formula & symmetry & method & number of 4d electrons per yttrium atom in filled states & occupied Y 4d band centre relative to E$_{F}$ [eV] & number of 3d electrons per scandium atom in filled states & occupied Sc 3d band centre relative to E$_{F}$ [eV] & number of 4d electrons per rhodium atom in filled states & occupied Rh 4d band centre relative to E$_{F}$ [eV] \\
\hline
rhombohedral Y$_{3}$ScRh$_{8}$ & R3m & r2SCAN & 2.0 & -2.61 & 1.7 & -2.27 & 8.3 & -2.65 \\